compound & symmetry & functional & bulk modulus B [GPa] \\
\hline
tetragonal cesium hydrosulfide & I4/m & r2SCAN+rVV10 & 18 \\
cubic Ti$_3$VO & Pm$\bar{3}$m & r2SCAN meta-GGA & 160 \\